Simulation summary

* Si dangling bond with three N back-bonds plus an added H atom near the interface between Si3N4 and the polar faces of GaN, 5.1 Å into amorphous Si3N4 from interface 2 (N face, (000-1), of GaN): HISS (remark: one site in one model; a lower structure may be missing; not checked against measurements) passivation reaction energy relative to H2 molecules, with the Fermi level at GaN midgap (negative if exothermic) -1.83 eV
* an O vacancy with added H near the interface of amorphous ZrO2 on amorphous Al2O3, 5.2 Å into the amorphous Al2O3 from interface 1: r2SCAN (remark: one site in one model; includes a wider rearrangement of the stack; not checked against measurements) ΔE of the passivation reaction with H2 molecules as reference, EF = midgap of a-ZrO2 (ΔE < 0 exothermic) -1.69 eV
* As vacancy complexed with H near the interface of coherently strained In0.5Ga0.5As on InP(001), at a depth of 0.8 Å in the In0.5Ga0.5As from interface 1: HISS (remark: one site in one model; not checked against measurements) passivation reaction energy relative to H2 molecules, with the Fermi level at In0.5Ga0.5As midgap (negative if exothermic) -0.21 eV
* N on Si's site with added H near the interface of HfO2 on Si(001), 2.1 Å into the Si from interface 1, the upper (001) face of Si against HfO2: r2SCAN (remark: one site in one model; includes a wider rearrangement of the stack; not checked against measurements) ΔE_rxn for passivation (ref. molecular H2, EF at Si midgap, neg. = exothermic) -0.78 eV